Compound  Symmetry  Case  Method  Remark  Result
Pt2GeSi  Pmn21  -  PW91  -  density of states within about 0.4 eV of the Fermi level 0.271 states/eV per atom
Zr2SeTe3  P3m1  -  DFT-LDA  -  density of states within about 0.4 eV of the Fermi level 0.331 states/eV per atom
Ti4Al2CN  P-3m1  1 + 1 superlattice  DFT (PBEsol)  -  density of states within about 0.4 eV of the Fermi level 0.435 states/eV per atom
In<sub>2</sub>Al<sub>2</sub>P<sub>2</sub>BiSb  #6  1 + 1 superlattice  DFT (PBE)  -  density of states within about 0.4 eV of the Fermi level 0.187 states/eV per atom
palladium tin lead germanide (Pd<sub>4</sub>SnPbGe<sub>2</sub>)  #4  2 + 2 superlattice  r2SCAN meta-GGA  -  density of states within about 0.4 eV of the Fermi level 0.286 states/eV per atom
HfZrCN  P3m1  3 + 3 superlattice  DFT (PBE)  -  density of states within about 0.4 eV of the Fermi level 0.243 states/eV per atom
Mg<sub>3</sub>Sb<sub>2</sub>As<sub>2</sub>P<sub>2</sub>  #35  1 + 1 superlattice  r2SCAN meta-GGA  -  density of states within about 0.4 eV of the Fermi level 0.231 states/eV per atom
ordered ReMoSSe<sub>2.5</sub>Te<sub>0.5</sub>  #156  2 + 2 superlattice  DFT (PBEsol)  -  density of states within about 0.4 eV of the Fermi level 0.456 states/eV per atom
manganese iron germanide (Mn<sub>3</sub>Fe<sub>3</sub>Ge<sub>2</sub>)  #187  -  DFT (PBEsol)  -  density of states within about 0.4 eV of the Fermi level 0.996 states/eV per atom; spin polarisation near the Fermi level 6.27 %; largest spin moment on one atom 1.663 μB
HfNbSi<sub>2</sub>C<sub>4</sub>  #156  1 + 1 superlattice  DFT-LDA  -  density of states within about 0.4 eV of the Fermi level 0.304 states/eV per atom
Co-Ag-Au-Zn compound Co<sub>4</sub>AgAuZn<sub>2</sub>  #10  1 + 1 superlattice  DFT (PBE)  -  density of states within about 0.4 eV of the Fermi level 0.917 states/eV per atom; spin polarisation near the Fermi level -64.45 %; largest spin moment on one atom 1.630 μB
AlGaCO  #160  4 + 4 superlattice  r2SCAN meta-GGA  -  density of states within about 0.4 eV of the Fermi level 0.074 states/eV per atom
hafnium scandium nitride (HfScN<sub>2</sub>)  #123  1 + 1 superlattice  DFT (PBE)  -  density of states within about 0.4 eV of the Fermi level 0.202 states/eV per atom
GaAlNAs  #156  -  DFT-LDA  -  density of states within about 0.4 eV of the Fermi level 0.152 states/eV per atom
silver gallate  #156  -  DFT (PBE)  doubtful  density of states within about 0.4 eV of the Fermi level 0.172 states/eV per atom
FeCo<sub>2</sub>BSn  #123  -  DFT (PBE)  -  density of states within about 0.4 eV of the Fermi level 0.860 states/eV per atom; spin polarisation near the Fermi level -19.33 %; largest spin moment on one atom 0.850 μB
PdPtGeSi  Pmn21  2 + 2 superlattice  DFT-LDA  -  density of states within about 0.4 eV of the Fermi level 0.259 states/eV per atom
NbWSe<sub>2</sub>S<sub>2</sub>  #187  2 + 2 superlattice  vdW-DF-cx  doubtful  density of states within about 0.4 eV of the Fermi level 0.418 states/eV per atom
TaVNb2As2P2  Pmm2  1 + 1 superlattice  DFT (PBE)  -  density of states within about 0.4 eV of the Fermi level 0.350 states/eV per atom
Co<sub>2</sub>NiPdSi<sub>3</sub>Ge  #6  1 + 1 superlattice  WC  -  density of states within about 0.4 eV of the Fermi level 0.391 states/eV per atom
ordered RuCoZnSi<sub>0.5</sub>Ge<sub>0.5</sub>  #115  2 + 2 superlattice  DFT-LDA  -  density of states within about 0.4 eV of the Fermi level 0.469 states/eV per atom
TiMoGe2  P-6m2  -  DFT (PBE)  -  density of states within about 0.4 eV of the Fermi level 0.651 states/eV per atom
alpha-elemental chromium  -  -  DFT (PBEsol)  -  density of states within about 0.4 eV of the Fermi level 0.730 states/eV per atom; Drude plasma energy (mean over directions) 7.293 eV; resistivity times mean free path, ρλ (mean over directions) 5.805 10⁻¹⁶ Ω m²
Li  Fm-3m  -  DFT-LDA  -  density of states within about 0.4 eV of the Fermi level 0.466 states/eV per atom
NiFe2Co  P-6m2  -  r2SCAN meta-GGA  -  density of states within about 0.4 eV of the Fermi level 1.010 states/eV per atom; spin polarisation near the Fermi level -75.04 %; largest spin moment on one atom 2.998 μB
TiNbTa2Si8  C222  1 + 1 superlattice  revPBE  -  density of states within about 0.4 eV of the Fermi level 0.323 states/eV per atom
titanium monoaluminide  #164  2 + 2 superlattice  DFT (PBEsol)  -  density of states within about 0.4 eV of the Fermi level 0.785 states/eV per atom; Drude plasma energy (mean over directions) 4.382 eV; Drude plasma energy (in the basal plane) 5.043 eV; Drude plasma energy (along c) 2.597 eV; resistivity times mean free path, ρλ (mean over directions) 10.98 10⁻¹⁶ Ω m²; resistivity times mean free path, ρλ (in the basal plane) 8.375 10⁻¹⁶ Ω m²
ordered Hf<sub>0.5</sub>Zr<sub>0.5</sub>STe<sub>0.5</sub>Se<sub>0.5</sub>  #156  4 + 4 superlattice  optB88-vdW  -  density of states within about 0.4 eV of the Fermi level 0.171 states/eV per atom
Pd-Pt-Bi-Sn compound PdPtBiSn  #156  3 + 3 superlattice  DFT (PBE)  doubtful: the k-mesh, or the interpolation on it, may be too coarse  density of states within about 0.4 eV of the Fermi level 0.483 states/eV per atom
VSnSe<sub>2</sub>S<sub>2</sub>  #6  1 + 1 superlattice  r2SCAN meta-GGA  -  density of states within about 0.4 eV of the Fermi level 0.442 states/eV per atom; spin polarisation near the Fermi level 56.51 %; largest spin moment on one atom 1.259 μB
Mo-Ir compound Mo<sub>3</sub>Ir  #223  -  DFT (PBE)  -  density of states within about 0.4 eV of the Fermi level 1.138 states/eV per atom
YAl<sub>2</sub>SiGe  #156  3 + 3 superlattice  DFT (PBEsol)  -  density of states within about 0.4 eV of the Fermi level 0.295 states/eV per atom